monoclinic Y6P3TeS2 (space group #12) was studied in r²SCAN, where its ρ equals 4.832 g/cm^3, its ⟨dNN⟩ equals 2.777 Å, its length of lattice vector a equals 6.984 Å, its lattice parameter b equals 12.09 Å, its unit-cell edge length c equals 7.058 Å and its interaxial angle β in the conventional cell equals 109.3 °.